DFT results

When the (11-20) surface of rhombohedral RbHS (space group #160) (15.5 Å thick film) is calculated with r²SCAN+D3(BJ), the electron affinity (EA) is 1.25 eV. When a Cu atom occupying a Mg lattice site in rhombohedral MgLa₂SiO₆ (space group #148) (1/7 substitution) is calculated with HSE06 hybrid DFT, the computed E_gap (HOMO-LUMO) is 3.305 eV, the net spin magnetic moment per cell is 1 μ_B and the maximum spin magnetic moment on a single atom is 0.799 μ_B.